Calculated properties

We ran DFT-LDA on the (100) surface of Ag2PdSn in Pmmn (7.0 Å film) (remark: doubtful: it includes the strain energy of another functional's geometry) and found that its specific surface energy is 1.22 J/m^2.
When the (001) surface of Pd2Ni3 in Immm (6.6 Å film) is calculated with MEAM (force field), the specific surface energy is 1.82 J/m^2.